Computed values

We ran r2SCAN on PdAuSn6 (C2/m) and found that its maximum ρλ over the transport axes is 26.9 ×10⁻¹⁶ Ω m². We ran r2SCAN on Ca3Au7Sn4 (Imm2) and found that its maximum ρλ over the transport axes is 29.0 ×10⁻¹⁶ Ω m². When Sc2Au4ZnAl (R-3m) is calculated with r2SCAN, the maximum ρλ over the transport axes is 12.3 ×10⁻¹⁶ Ω m². We ran r2SCAN on ScHf3Pt4 (Pm) and found that its maximum ρλ over the transport axes is 17.9 ×10⁻¹⁶ Ω m².